DFT results

* InO2Rb (No. 160): r2SCAN meta-GGA electron effective mass 0.30 m_e
* AuPSeS (P1): MS-B86bl electron effective mass 0.35 m_e
* CaCuGaAl2 (I4mm): SCAN+rVV10 D(E) averaged from about 0.2 eV below to about 0.2 eV above EF 0.318 states/eV per atom
* CdMgSe5Zn3 (No. 160): r2SCAN meta-GGA crystallographic density Dx 4.916 g/cm^3, average nearest-neighbour interatomic distance 2.491 Å, lattice parameter a 4.099 Å, lattice parameter c 50.68 Å, mean Se-site bond distance (CN = 4) 2.520 Å
* BiRh2SbZr2 (No. 115): r2SCAN meta-GGA crystallographic density Dx 9.321 g/cm^3, average nearest-neighbour interatomic distance 2.742 Å, mean separation ⟨d⟩ between antimony and its 4 closest neighbors 2.726 Å, mean separation ⟨d⟩ between bismuth and its 4 closest neighbors 2.775 Å
* AgInO8Te2 (No. 12): MACE-MPA-0 (machine-learned potential) (remark: without LO-TO splitting) top zone-centre optical mode 760 cm⁻¹
* η-AuSn4 (No. 68), +0.8% [100] uniaxial strain: r2SCAN meta-GGA (remark: without LO-TO splitting) top zone-centre optical mode 135 cm⁻¹
* Al3CoPd2 (No. 164): PET-OMAD-S (machine-learned potential) bulk modulus B0 164 GPa